* Al4CO4 (Cmc21): DFT (r2SCAN) density ρ 2.74 g cm⁻³, energy above the convex hull of competing phases -2 meV/atom, cohesive energy 6.22 eV per atom
* Al1 Be4 Li1 N4 (P2/m): DFT (r2SCAN) density ρ 3.01 g cm⁻³, energy above the convex hull of competing phases 28 meV/atom, cohesive energy 5.16 eV per atom